DFT results

gas-phase dissociative ionization e⁻ + SeCl(NEtMe) → SeCl + NEtMe⁺ (rearranged) + 2 e⁻ by B2GP-PLYP-D3(BJ)//ωB97X-D3(BJ) (remark: not checked against measurements) -> thermochemical onset at 0 K 7.52 eV
gas-phase dissociative ionization e⁻ + Ni(CO)2(thf) → Ni(CO)2⁺ + THF + 2 e⁻, thf: tetrahydrofuran by B2GP-PLYP-D3(BJ)//ωB97X-D3(BJ) (remark: not checked against measurements; the double hybrid and the other functionals disagree) -> thermochemical onset at 0 K 10.12 eV
dissociative attachment process e + CuBr₂ → Br⁻ + CuBr in the gas phase by PBE0-D3(BJ)//ωB97X-D3(BJ) (remark: not checked against measurements; the double hybrid and the other functionals disagree) -> thermochemical onset at 0 K -0.94 eV
gas-phase dissociative ionization e⁻ + CoMe(CO)4 → CoMe(CO)3 + CO⁺ + 2 e⁻ by ωB97M-V//ωB97X-D3(BJ) (remark: not checked against measurements; a ground state's spin is unsure) -> thermochemical onset at 0 K 15.28 eV
gas-phase dissociative ionization e⁻ + SH(NMe2) → S(NMe2) + H⁺ + 2 e⁻ by CCSD(T)//ωB97X-D3(BJ) (remark: not checked against measurements) -> thermochemical onset at 0 K 16.55 eV
gas-phase dissociative attachment (e + Ru(CO)₃(N₂) → N₂ + Ru(CO)₃⁻) by ωB97M-V//ωB97X-D3(BJ) (remark: not checked against measurements) -> thermochemical onset at 0 K -0.78 eV
the gas-phase dissociative ionization e⁻ + C2F5Br → CF3CFBr⁺ + F + 2 e⁻, parent molecule: bromopentafluoroethane by B2GP-PLYP-D3(BJ)//ωB97X-D3(BJ) (remark: this method's mean absolute error is over its lab check's limit) -> thermochemical onset at 0 K 13.64 eV
gas-phase ion-pair formation e⁻ + InMe2(NSi2H6) → InMe2⁺ + NSi2H6⁻ + e⁻ by PBE0-D3(BJ)//ωB97X-D3(BJ) (remark: not checked against measurements) -> thermochemical onset at 0 K 6.50 eV
gas-phase electron-impact dissociative ionization e + IrCl(CO) → Ir(CO)⁺ + Cl + 2e by CCSD(T)//ωB97X-D3(BJ) (remark: not checked against measurements) -> thermochemical onset at 0 K 11.97 eV
dissociative attachment process e + PO(OH)₂ → O⁻ + P(OH)₂ in the gas phase by PBE0-D3(BJ)//ωB97X-D3(BJ) (remark: not checked against measurements) -> thermochemical onset at 0 K 3.98 eV
the gas-phase dissociative ionization e⁻ + AlH2(nPr) → AlH(nPr) + H⁺ + 2 e⁻ by r2SCAN-D4//ωB97X-D3(BJ) (remark: not checked against measurements) -> thermochemical onset at 0 K 17.02 eV
gas-phase dissociative electron attachment e⁻ + InMe(OMe) → InMe + OCH3⁻ by CCSD(T)//ωB97X-D3(BJ) (remark: not checked against measurements) -> thermochemical onset at 0 K 0.32 eV
SiCl₃⁻ + Co(CO)₃ fragmentation channel in DEA to gaseous Co(SiCl₃)(CO)₃ by PBE0-D3(BJ)//ωB97X-D3(BJ) (remark: not checked against measurements; the double hybrid and the other functionals disagree) -> thermochemical onset at 0 K -0.67 eV
gas-phase electron-impact dissociative ionization e + CF₃O → COF₂⁺ + F + 2e, parent molecule: trifluoromethoxy radical by CCSD(T)//ωB97X-D3(BJ) (remark: not checked against measurements) -> thermochemical onset at 0 K 13.95 eV
gas-phase electron-impact dissociative ionization e + BrCN → CBr⁺ + N + 2e, parent molecule: cyanogen bromide by B2GP-PLYP-D3(BJ)//ωB97X-D3(BJ) (remark: this method's mean absolute error is over its lab check's limit) -> thermochemical onset at 0 K 16.78 eV
the gas-phase dissociative ionization e⁻ + Te2 → Te⁺ + Te + 2 e⁻, parent molecule: ditellurium by PBE0-D3(BJ)//ωB97X-D3(BJ) (remark: not checked against measurements) -> thermochemical onset at 0 K 11.56 eV
gas-phase dissociative ionization e⁻ + Cu(nacnac)(NH3) → Cu(nacnac)⁺ + NH3 + 2 e⁻, nacnac: N,N'-dimethyl-2,4-pentanediiminato by r2SCAN-D4//ωB97X-D3(BJ) (remark: not checked against measurements) -> thermochemical onset at 0 K 7.44 eV
gas-phase dissociative ionization e⁻ + InH2Ph → InHPh + H⁺ + 2 e⁻ by ωB97M-V//ωB97X-D3(BJ) (remark: not checked against measurements) -> thermochemical onset at 0 K 16.55 eV
the gas-phase dissociative electron attachment e⁻ + Ti(OiPr)3 → Ti(OiPr)2 + OiPr⁻ by r2SCAN-D4//ωB97X-D3(BJ) (remark: not checked against measurements) -> thermochemical onset at 0 K 2.99 eV
gas-phase dissociative ionization e⁻ + TMDSO → (CH3)2SiHOSi(CH3)2⁺ + H + 2 e⁻, parent molecule: 1,1,3,3-tetramethyldisiloxane by CCSD(T)//ωB97X-D3(BJ) (remark: not checked against measurements) -> thermochemical onset at 0 K 9.90 eV
the gas-phase dissociative ionization e⁻ + SnMe3(OMe) → SnMe3 + OCH3⁺ (rearranged) + 2 e⁻ by B2GP-PLYP-D3(BJ)//ωB97X-D3(BJ) (remark: not checked against measurements) -> thermochemical onset at 0 K 10.71 eV
electron-impact ion-pair formation from gas-phase ZrF₄(C₂H₄) producing ZrF₄⁻ and C₂H₄⁺ by r2SCAN-D4//ωB97X-D3(BJ) (remark: not checked against measurements) -> thermochemical onset at 0 K 9.92 eV
gas-phase dissociative electron attachment e⁻ + Se(NHMe)2 → Se(NHMe) + NHMe⁻ by r2SCAN-D4//ωB97X-D3(BJ) (remark: not checked against measurements) -> thermochemical onset at 0 K 1.63 eV
gas-phase dissociative ionization e⁻ + CH2(SiMe3)2 → CH2SiMe3 + SiMe3⁺ + 2 e⁻, parent molecule: bis(trimethylsilyl)methane by r2SCAN-D4//ωB97X-D3(BJ) (remark: not checked against measurements) -> thermochemical onset at 0 K 9.90 eV